Simulation summary

- [WO3(C6H4NO2)(OH)]2- (solvent: water), distorted octahedral, singlet, ligand bound by 1 carboxyl O and 1 ring N; ligand, in any protonation state: picolinate: ωB97M-V/SMD//B3LYP-D4 with no outer waters Wiberg bond order from W to the ligand's carboxyl O 0.28, Wiberg bond order from W to the ligand's ring N 0.23, lowest Wiberg bond order from W to oxo 1.36, highest Wiberg bond order from W to oxo 1.44, Wiberg bond order from W to hydroxide 0.52